First-principles data

crystal; symmetry; theory; E_inv (r2SCAN, negative for inverted bands) [eV]
HgGeSe; P21/m; r2SCAN with spin-orbit coupling; 0.20
LaAsTe; Pnma; r2SCAN with spin-orbit coupling; 0.23
Sc₄GeTe₄; #12; r2SCAN with spin-orbit coupling; 0.28
GeAs4Te7; P-3m1; r2SCAN with spin-orbit coupling; -0.17
CdAlBiTe; R3m; r2SCAN with spin-orbit coupling; -0.03
ZrMo₂Al₄; #139; r2SCAN with spin-orbit coupling; -0.03